At the PBE level, AlSc₅N₆ in C2/m shows a computed E_gap of 0.19 eV.
At the r²SCAN+rVV10 level, CrMoN2 in Pmm2 shows a computed E_gap of 0.00 eV.
At the LDA level, CuInO in Aem2 (-1.5% uniaxial deformation along [100]) shows a computed E_gap of 0.00 eV.
At the PBEsol level, PdPt₃Si₄ in Pm (+3.6% (100) biaxial strain, out-of-plane dimension fixed) shows a computed E_gap of 0.00 eV.